Q: What does SevenNet-l3i5 (machine-learned potential) give for B2KNbO6 (space group #148) (remark: without LO-TO splitting)?
A: The highest zone-center phonon is 1174 cm⁻¹.

Task: estimate the PET-OMAD-S (machine-learned potential) result for Ca2Rh2Mg (space group Immm) (remark: without LO-TO splitting).
Answer: highest zone-center phonon 305 cm⁻¹

Task: estimate the DFT (PBEsol) result for AlCdGaSe3Te (space group #1) (+3% biaxial strain in the (100) plane, other dimensions held) (remark: without LO-TO splitting).
Answer: highest zone-center phonon 339 cm⁻¹

Q: What does HISS give for YCu4Ag (space group F-43m) (remark: without LO-TO splitting)?
A: The highest zone-center phonon is 259 cm⁻¹.

Q: What does r2SCAN meta-GGA give for HfPtCuIn (space group F-43m) (remark: without LO-TO splitting)?
A: The highest zone-center phonon is 155 cm⁻¹.

Q: What does DFT (PBEsol) give for barium indium oxide (space group #46) (-1.2% uniaxial strain along [100]) (remark: without LO-TO splitting)?
A: The highest zone-center phonon is 620 cm⁻¹.

Task: estimate the DFT (PBEsol) result for InRb2S4Sc (space group #10) (on the lattice of Rb2YScS4) (remark: without LO-TO splitting).
Answer: highest zone-center phonon 286 cm⁻¹

Task: estimate the DFT (PBEsol) result for CSi3Sn2 (space group #44) (-1.5% biaxial strain in the (100) plane) (remark: without LO-TO splitting).
Answer: highest zone-center phonon 524 cm⁻¹

Q: What does PET-OMat-S (machine-learned potential) give for Cl2F2KTi (space group #123) (remark: without LO-TO splitting)?
A: The highest zone-center phonon is 468 cm⁻¹.

Task: estimate the DFT (PBEsol) result for Pb2Ru (space group #140) (at 3 GPa) (remark: without LO-TO splitting).
Answer: highest zone-center phonon 194 cm⁻¹

Task: estimate the rVV10 result for TlCdFBr2 (space group P21/m) (+1% biaxial strain in the (001) plane) (remark: without LO-TO splitting).
Answer: highest zone-center phonon 317 cm⁻¹

Q: What does r2SCAN meta-GGA give for BiIn4Sb2Se (space group #121) (+2% biaxial strain in the (100) plane, other dimensions held) (remark: without LO-TO splitting)?
A: The highest zone-center phonon is 157 cm⁻¹.